DFT results

compound; symmetry; case; method; remark; result
diamond cubic Si; Fd-3m; N on Si's site next to a vacancy of Si, net spin 0 μB at charge +1 and 1 μB at charge 0; HISS; such values missed their lab check; "vertical photoluminescence energy for electron capture at charge +1 0.94 eV; vertical defect-to-conduction-band transition energy, initial charge 0 1.29 eV; vertical photoluminescence energy for hole capture at charge 0 0.13 eV; optical ionization energy (vertical) for hole detrapping from charge +1 0.48 eV"
Si(001)-2x1:H; -; reaction H* + H* → H2(g) (recombinative desorption) at neighbouring atoms of two dimers in one row (Ge-H and Ge-H), 2.36 nm² cell; HSE06-D3(BJ)//r2SCAN+rVV10; r2SCAN+rVV10 missed its lab check on barriers; "E_act 1.73 eV; reverse activation barrier measured from the adsorbed final state 0.05 eV; overall reaction barrier, maximum energy rise from any state to a subsequent state, including product desorption 1.77 eV"